Task: estimate the PET-MAD-S 1.6 (machine-learned potential) result for trigonal AgIn2GaF6 (space group P-3m1).
Answer: V/N 18.6 Å³ per atom

Q: What does PET-OMAD-S+D3(BJ) (machine-learned potential) give for rhombohedral GaSF (space group R3m) (under 6 GPa)?
A: The V/N is 16.3 Å³ per atom.

Task: estimate the DFT-PBEsol result for tetragonal ordered InAs0.5P0.5 (space group P4/mmm).
Answer: V/N 21.5 Å³ per atom

Q: What does rVV10 give for trigonal IrSF (space group P3m1) (under 6 GPa)?
A: The V/N is 14.6 Å³ per atom.